Simulation summary

Task: estimate the HSE06 on r2SCAN geometries result for a Zn atom (bonded to 4 O; to 5 O without the defect; 3.45 Å from the defect) at an O vacancy with one H 2.5 Å away (charge -1; as H on metal; the missing O was bonded to 2 In and 2 Zn; the metals nearest to the vacant site are In at 1.6 Å, In at 1.9 Å, In at 2.5 Å, Zn at 2.5 Å and Zn at 2.8 Å) in In-Ga-Zn oxide (amorphous, 5:1:6 metal atomic ratio) (remark: such values missed their lab check; a learned potential made the glass; it may ionize in a larger cell; metals trap two of the electrons, and in HSE06 such forms are almost never as stable as charge +1; includes a lasting rearrangement of the glass).
Answer: electric quadrupole interaction constant C_Q(⁶⁷Zn) 17.4 MHz

Task: estimate the DFT-r2SCAN result for a Ga atom (bonded to 4 O at 1.79 to 1.94 Å) in In-Ga-Zn oxide (amorphous, 1:1:4 metal atomic ratio) (quenched, defect-free, sample ID 6) (remark: such values missed their lab check; a learned potential made the glass).
Answer: ⁷¹Ga C_Q -28.9 MHz and asymmetry ηQ of the quadrupole coupling tensor 0.49

Task: estimate the r2SCAN+rVV10 result for Hf₀.₅Zr₀.₅O₂:(Ca,Ta) in the polar Pca2₁ phase, on 6.25% and 12.5% of cation sites respectively (σ = 0, single SQS configuration, Hf₁₃Zr₁₃Ta₄Ca₂O₆₄).
Answer: unit-cell volume per cation site 33.51 Å^3 and average polar distortion amplitude per anion, measured from the fluorite positions 0.282 Å

Task: estimate the PBEsol on HSE06 geometries result for a Sn_Hf-Lu_Hf pair in m-hafnium dioxide (charge +1, spin 1, about C1 symmetry, nucleus: Lu with 7 O at 2.19 to 2.38 Å, part of the defect, 2.23 Å from the atom with the most spin).
Answer: net unpaired spin inside the atomic Voronoi polyhedron 0.024 electrons

Task: estimate the HSE06 ΔSCF on r2SCAN+rVV10 geometries result for a C atom (in a molecule with no bond to the surface; bonded to O and Ru; one of 2 alike) of intact adsorbed RuCpEt(CO)2 on α-cristobalite SiO2(101) with 4.9 single silanols per nm² (coverage 0.61 per nm²) (remark: its lab check passed, but had no case like this).
Answer: binding energy Eb of the carbon 1s level with respect to the vacuum level of the surface without adsorbates (calibrated to one measured line) 293.36 eV

Task: estimate the r2SCAN with HSE06 band edges result for Wᵢ in monoclinic Al₇BN₈ in Cm, no. 8 (ordered phase of the alloy) (remark: a lower state may be missing).
Answer: ZPL position for electron capture by a center of charge +1 2.69 eV, reorganisation energy λ for electron capture by a centre of charge +1 0.75 eV, mean phonon energy ħω for electron capture at q = +1 100 meV, lower-bound estimate of the Huang–Rhys parameter S for electron trapping in charge state +1 7.5, classical NMP barrier (e⁻ capture, initial charge state +1) 1.26 eV and luminescence band width at room temperature for capture of an electron by the defect with charge +1 0.66 eV

Q: What does r2SCAN+rVV10 give for a gain peak (mostly the antisymmetric deformation of CH3 bonded to Si) in the infrared difference spectrum (after less before, reacting groups only, field normal to the surface, 20 cm-1 line width) of the step O-H* + SiMe3(NMe2) → O-SiMe3* + HNMe2 on Si(111), with one OH on each top Si atom (1.2 nm² cell) (remark: an idealized termination; the product may have lower forms)?
A: The harmonic frequency is 1471 cm^-1.

Task: estimate the optB88-vdW//rev-vdW-DF2 result for the reaction COOH* → CO* + OH* on Al-terminated NiAl(100) (remark: not checked against measurements).
Answer: reaction energy E_rxn, non-interacting separate adsorbates -1.42 eV

Q: What does rev-vdW-DF2 give for an ordered monolayer of the alkyne C8H6 (R-C≡CH → RCC* + ½ H2, R = phenyl) on bare Ir(111) substrate (5.24 molecules/nm², 2 per cell) (remark: this kind of calculation missed its lab check; such changes were mostly too negative)?
A: The work function shift ΔΦ on coating is -2.56 eV.

Q: What does ωB97M-V/C-PCM//B3LYP-D4 give for Si–Si scission by aqueous NH₄⁺/HF₂⁻ in SiH(SiH₃)(OH)-SiH₃ (Si cluster model) (3 additional explicit water molecules, 1 M preassociated etchant, associative pathway) (remark: this method missed its lab check; the change with temperature is unreliable)?
A: The decadic logarithm of the Eyring–Polanyi rate per bond in s⁻¹ at 80 °C with the pre-formed etchant complex at 1 mol dm⁻³ is 0.0.

Task: estimate the DD-r2SCAN result for a Ge_Si-Al_Si pair in 4H-silicon carbide (h-site Si next to h-site Si, N↑ − N↓ equivalent to 1 μB with defect charge 0 and 0 μB with defect charge -1) (remark: the pair isn't bound at some charges; from an extrapolated curve; such barriers missed their lab check, and real ones can be far lower).
Answer: hole capture barrier Eb (classical, CCD, initial charge state q = -1) 0.05 eV

Task: estimate the RPBE//r2SCAN+rVV10 result for the reaction O-H* + SnMe(NMe2)3 → O-SnMe(NMe2)2* + HNMe2 (first ligand exchange) on hydroxylated α-Al₂O₃(0001) slab carrying 15.3 bridging OH groups per square nanometre (calculated in a cell of 1.37 square nanometers) (remark: not checked against measurements; other bonds change too).
Answer: overall reaction energy ΔE (isolated reactants → isolated products) 0.00 eV